BP (boron phosphide) [P6$_{3}$/mmc], +0.75% biaxial strain in the (0001) plane | HLE17 (remark: doubtful) | m$_{e}$* 0.34 m_e [experimental value: unstrained BP (zincblende, F-43m): electron mass 0.67 m_e (300 K)]
SrMgSb [I4/mmm] | MACE-MPA-0 (machine-learned potential) (remark: without LO-TO splitting) | ω$_{max}$(Γ) 193 cm⁻¹
AuAgS$_{2}$ [C2/m] | rev-vdW-DF2 | incompressibility 40 GPa
Sn$_{4}$Cu$_{4}$La$_{3}$ [I$\bar{4}$3m] | SevenNet-l3i5 (machine-learned potential) | atomic volume 23.2 Å³/atom
MgIn2S3 [P-3m1] | TM | atomic volume 20.5 Å³/atom
CaO [Pm-3m] | HISS+SOC | theoretical minimum direct band gap 5.757 eV | hole conductivity effective mass (directional harmonic mean) 0.742 m_e [experimental value: CaO (NaCl type, Fm-3m): smallest direct gap 6.88 eV (single crystal, 2 K, direct gap at X point)]
Zr$_{2}$BAs [Cmcm] | hybrid DFT (HSE06) | lowest zone-center optical phonon frequency (negative if imaginary) 77.75 cm⁻¹
InB$_{4}$P$_{3}$As$_{2}$ [R3m] | r²SCAN+rVV10 | length of lattice vector a 3.236 Å | unit-cell edge length c 49.06 Å | D$_{calc}$ 4.488 g/cm3 | average nearest-neighbor distance ⟨d$_{NN}$⟩ 2.055 Å